First-principles data

compound, case, functional, remark, result
H-covered Si(100)-p(2×1) with all dimers doubly occupied (one H per dimer Si), "N atom (in C2H6N; bonded to 2 C, and to Si of the surface) of reacted Sn(NMe2)4 (split into C6H18N3Sn (on Si) and C2H6N (on Si)), adsorption density 0.85 nm⁻²", r2SCAN+rVV10, other products may be lower, bond length N-C 1.46 Å; bond length N-Si (to the surface) 1.74 Å; height above the adsorbate-free surface's top heavy atom 1.7 Å
CH2CCH(a) → CH2CC(a) + H(a) on the Cu(111) facet, -, harmonic transition-state theory on rev-vdW-DF2, this method missed its lab check on barriers, "log10 of the forward rate constant in s⁻¹ (200 °C) -0.7; log10 of the forward rate constant in s⁻¹ (300 °C) 1.7; log10 of the forward rate constant in s⁻¹ (400 °C) 3.4; log10 of the backward rate constant in s⁻¹ (300 °C, per site at unit coverages) 4.9"
gas-phase reaction Si(NEtMe)4 + NH3 → Si(NH2)(NEtMe)3 + HNEtMe, -, r2SCAN-D4//PBE0-D3(BJ), not checked against measurements; the barrier from the reactants' complex may be much higher, "activation enthalpy at 298 K (one step, from separated reactants) 154.3 kJ/mol"
the gas-phase ligand exchange PtF6 + AlCl3 → PtClF5 + AlCl2F, -, ωB97X-D3(BJ), -, Pt-Cl distance (new bond in the first product) 2.23 Å; Pt-Cl Mayer bond order (new bond in the first product) 0.96; Hirshfeld charge on the Pt in the first product 0.91 e; Al-F distance (new bond in the second product) 1.64 Å; Al-F Mayer bond order (new bond in the second product) 1.15; Hirshfeld charge on the Al in the second product 0.64 e
the reaction SiH3N(CH3)2* → N(CH3)2* + SiH3* on Si-terminated CoSi2(111), -, harmonic transition-state theory on RPBE//rev-vdW-DF2, "the surface itself rearranges; only an estimate, as no saddle converged", "log10 of the forward rate constant in s⁻¹ (200 °C) 7.2; log10 of the forward rate constant in s⁻¹ (300 °C) 8.2; log10 of the forward rate constant in s⁻¹ (400 °C) 8.9; log10 of the backward rate constant in s⁻¹ (300 °C, per site at unit coverages) 3.4; log10 of the reaction probability per collision from the gas (300 °C) -11.3"
zinc blende AlN with Ca on 8.33% of the cation sites and Zr on 8.33% of the cation sites, "stress-free, one quasi-random Al40Ca4Zr4N48 cell", r2SCAN+rVV10, -, effective coordination number of Al 4.0; mean bond length of Al 1.904 Å; effective coordination number of Zr 4.0; mean bond length of Zr 2.058 Å; effective coordination number of Ca 4.0; mean bond length of Ca 2.260 Å
rutile tin dioxide, "H-Ga pair (H_{i}–Ga_{Sn}), lowest formation energy configuration for each q", HSE06, not checked against measurements, change in formation energy at a hydrostatic volume change of -1.5% (charge 0) -46 meV; change in formation energy at a hydrostatic volume change of +1.5% (charge 0) 37 meV; change in formation energy at -2% biaxial strain in the (001) plane (charge 0) -23 meV; change in formation energy at +2% biaxial strain in the (001) plane (charge 0) -36 meV; change in formation energy at -1% strain under uniaxial stress along [100] in the most favourable orientation (charge 0) -22 meV; change in formation energy at +1% strain under uniaxial stress along [100] in the most favourable orientation (charge 0) -23 meV
Si (Fd-3m) with B on 3.12% of the Si sites (1.5×10²¹ cm⁻³), "periodic array of neutral dopants, at the undoped r2SCAN lattice, no spin-orbit coupling", TASK on r2SCAN geometries, not checked against measurements, Fermi level below the valence band edge 0.445 eV; Fermi level below the conduction band edge 1.447 eV
the gas-phase reaction Ge2H6 → GeH(GeH3) + H2, -, transition-state theory on ωB97M-V//PBE0-D3(BJ), not checked against measurements, log10 of the high-pressure rate constant in s⁻¹ (200 °C) -6.8; log10 of the high-pressure rate constant in s⁻¹ (300 °C) -3.1; log10 of the high-pressure rate constant in s⁻¹ (400 °C) -0.4
W-substitutional Au in freestanding ML 2H-WS2, -, HSE06, not checked against measurements, formation energy when neutral (from fcc Au and bcc W) 7.38 eV
one molecule of Cl2 on a suspended monolayer h-BN membrane lacking one nitrogen atom and the three atoms bonded to it (all 6 pore-rim atoms replaced by oxygen), -, rev-vdW-DF2 on r2SCAN+rVV10 geometries, "r2SCAN+rVV10 missed its lab check on the few such cases measured; partly strain, at r2SCAN+rVV10's lattice constant", energy relative to the free gas (at the transition state for passing through) 1.60 eV; barrier to pass through the sheet from its physisorption well 1.87 eV; barrier from its well within the opening to the highest point of its way through 0.34 eV
"methylated a-SiO2 representing SiOCH, with surface densities of 2.8 nm⁻² for Si-CH3 and 1.4 nm⁻² for OH", "reaction [CO2]H* + RuO4 → [CO2]ORuO2(OH)* at a full inhibitor layer of HCOOH (bound by HCOOH + OH* → CHO2* + H2O; 1.4 per nm²), less one molecule per cell,, 1.45 nm² surface unit cell", rev-vdW-DF2//r2SCAN+rVV10, not checked against measurements; one patch of a glass that a learned potential made; the slab may have a lower form, transition-state energy (relative to the separated reactants) 0.35 eV; activation barrier (from the adsorbed state) 0.78 eV; reaction energy (from the separated reactants to the adsorbed products) -1.55 eV
gas-phase dissociative electron attachment e⁻ + InMe2(CF3) → InMe2 + CF3⁻, -, B2GP-PLYP-D3(BJ)//ωB97X-D3(BJ), not checked against measurements, thermochemical threshold energy at 0 K 1.09 eV
"(2×1) Ge(100) with H on every dimer atom, one each", "etch step (*Ge)2(*GeH)GeH + H2O(g) → (*Ge)(*GeH)GeH(OH) + *GeH (H2O breaking the Ge-Ge back bond), surface unit cell of 1.28 nm²", transition-state theory on rev-vdW-DF2//r2SCAN+rVV10, r2SCAN+rVV10 missed its lab check on barriers, "log10 of the rate of crossing the barrier in s⁻¹ (from the gas at 1 Torr, per free site, 25 °C) -19.7; log10 of the rate of crossing the barrier in s⁻¹ (from the gas at 1 Torr, per free site, 250 °C) -10.2; log10 of the rate of crossing the barrier in s⁻¹ (from the gas at 1 Torr, per free site, 600 °C) -5.0; log10 of the rate constant of crossing the barrier in s⁻¹ (from the adsorbed state, 25 °C) -13.5; log10 of the rate constant of crossing the barrier in s⁻¹ (from the adsorbed state, 250 °C) -3.0"
CH3OH adsorbed on CH2CHCH2-precovered Rh(111) with 3.0 CH2CHCH2 per nm², 1.01 nm² surface supercell, RPBE//rev-vdW-DF2, the same calculation in rev-vdW-DF2 missed its lab check on clean surfaces, adsorption energy (negative if bound) 0.23 eV
polar o-HfO2 with 12.5% of the cations replaced by La and 3.12% of the O sites left vacant as compensation, "single-domain (001) epitaxial film at 0% in-plane biaxial strain, single Hf28La4O62 SQS, 1 ∥ long axis, 3 ∥ polarization defined relative to the fluorite phase", r2SCAN+rVV10, -, clamped-ion piezoelectric constant e33 0.46 C/m²; internal-strain part of the piezoelectric constant e33 -1.11 C/m²; clamped-ion elastic constant C33 429 GPa